crystal & symmetry & case & theory & result \\
\hline
CoFeAs & P4/nmm & - & r2SCAN-L & magnetic moment 0.7 μB per atom \\
monoclinic ruthenium tetraoxide & C2/c & at 6 GPa & rev-vdW-DF2 & calculated band gap 2.0 eV \\